{"formula": "Sb₃SiZr₅", "sg": "P6₃/mcm", "case": "(21-30) surface", "xc": "r2SCAN+rVV10", "surface energy [J/m²]": 1.59}
{"formula": "Fe-Co compound Fe₂Co₁₃", "sg": "C2/m", "case": "(310) surface", "xc": "r2SCAN meta-GGA", "surface energy [J/m²]": 2.62}